Calculated properties

[the study of adsorption in HSE06 (starting from r2SCAN's structures)] AlTi₂V₂N₃ (P6₃/mmc), (10-10) surface: hydrogen adsorption energy calculated with the HSE06 hybrid functional = -0.67 eV, chlorine adsorption energy calculated with the HSE06 hybrid functional = -1.68 eV, HSE06 adsorption energy of H relative to that of Cl = 1.01 eV
[r2SCANh] In₃₁SbN₃₂ (Pm-3m): calculated band gap = 0.00 eV